When hole-type charge carriers in ZrCu2P2 in #164 is calculated with r2SCAN + SOC (remark: The undoped crystal's own electrons and holes change the coefficient by 10 μV/K or more up to 10²¹ per cm³ at 300 K, up to 10²¹ at 600 K and up to 10²¹ at 900 K, and the second set's often at heavier doping and lower temperature too. Those values, of which some even have their sign reversed, hang on the overlap, and on giving electrons and holes the same relaxation time. r2SCAN can close a real gap. HSE06 gives these bands no gap), the S at carrier concentration 1e+18 cm⁻³ and T = 900 K is -3 μV/K, the S at carrier concentration 1e+19 cm⁻³ and T = 900 K is -3 μV/K, the S at carrier concentration 1e+20 cm⁻³ and T = 900 K is -2 μV/K and the S at carrier concentration 1e+21 cm⁻³ and T = 900 K is 11 μV/K.
When free carriers (electrons) in Sr4Sn4O11 in #1 is calculated with HSE06 + SOC, the S at carrier concentration 1e+18 cm⁻³ and T = 900 K is -707 μV/K, the S at carrier concentration 1e+19 cm⁻³ and T = 900 K is -509 μV/K, the S at carrier concentration 1e+20 cm⁻³ and T = 900 K is -314 μV/K and the S at carrier concentration 1e+21 cm⁻³ and T = 900 K is -132 μV/K.
We ran r2SCAN + SOC on hole-type charge carriers in rock-salt barium telluride and found that its S at carrier concentration 1e+18 cm⁻³ and T = 900 K is 660 μV/K, its S at carrier concentration 1e+19 cm⁻³ and T = 900 K is 462 μV/K, its S at carrier concentration 1e+20 cm⁻³ and T = 900 K is 272 μV/K and its S at carrier concentration 1e+21 cm⁻³ and T = 900 K is 129 μV/K.
We ran r2SCAN + SOC on free carriers (electrons) in LaIr4B4 in #86 (remark: The undoped crystal's own electrons and holes change the coefficient by 10 μV/K or more up to 10²¹ per cm³ at 300 K, up to 10²¹ at 600 K and up to 10²¹ at 900 K, and the second set's often at heavier doping and lower temperature too. Those values, of which some even have their sign reversed, hang on the overlap, and on giving electrons and holes the same relaxation time. r2SCAN can close a real gap. HSE06 gives these bands no gap) and found that its S at carrier concentration 1e+18 cm⁻³ and T = 900 K is 13 μV/K, its S at carrier concentration 1e+19 cm⁻³ and T = 900 K is 13 μV/K, its S at carrier concentration 1e+20 cm⁻³ and T = 900 K is 13 μV/K and its S at carrier concentration 1e+21 cm⁻³ and T = 900 K is 12 μV/K.
When free carriers (electrons) in SnSiSe4 in #112 is calculated with r2SCAN + SOC (remark: The undoped crystal's own electrons and holes change the coefficient by 10 μV/K or more up to 10¹⁸ per cm³ at 900 K, and the second set's often at heavier doping and lower temperature too. Those values hang on the gap, and on giving electrons and holes the same relaxation time. r2SCAN usually makes a gap too narrow. HSE06 gives these bands a gap of 1.21 eV), the S at carrier concentration 1e+18 cm⁻³ and T = 900 K is -370 μV/K, the S at carrier concentration 1e+19 cm⁻³ and T = 900 K is -276 μV/K and the S at carrier concentration 1e+20 cm⁻³ and T = 900 K is -135 μV/K.
When free carriers (electrons) in sodium silicide in #15 is calculated with r2SCAN + SOC, the S at carrier concentration 1e+18 cm⁻³ and T = 900 K is -715 μV/K, the S at carrier concentration 1e+19 cm⁻³ and T = 900 K is -518 μV/K, the S at carrier concentration 1e+20 cm⁻³ and T = 900 K is -323 μV/K and the S at carrier concentration 1e+21 cm⁻³ and T = 900 K is -141 μV/K.
We ran HSE06 + SOC on holes in ZrSe2S in P21/m and found that its S at carrier concentration 1e+18 cm⁻³ and T = 900 K is 653 μV/K, its S at carrier concentration 1e+19 cm⁻³ and T = 900 K is 573 μV/K, its S at carrier concentration 1e+20 cm⁻³ and T = 900 K is 376 μV/K and its S at carrier concentration 1e+21 cm⁻³ and T = 900 K is 182 μV/K.
When electrons in C14H12CdN8S2 in P-1 is calculated with r2SCAN + SOC (remark: The electrons are so heavy that they may hop rather than move in bands, which the calculation assumes), the S at carrier concentration 1e+18 cm⁻³ and T = 900 K is -746 μV/K, the S at carrier concentration 1e+19 cm⁻³ and T = 900 K is -548 μV/K, the S at carrier concentration 1e+20 cm⁻³ and T = 900 K is -348 μV/K and the S at carrier concentration 1e+21 cm⁻³ and T = 900 K is -136 μV/K.